First-principles data

[PET-OMAD-S (machine-learned potential)] W7Mo2Nb12Hf7C21 (P1), middle dopant–dopant configuration (remark: doubtful: the cells may differ in a second way, such as a distortion that only some of them made, so their differences needn't come from the stated change): E_int of the pair (< 0 for attraction) = 0.641 eV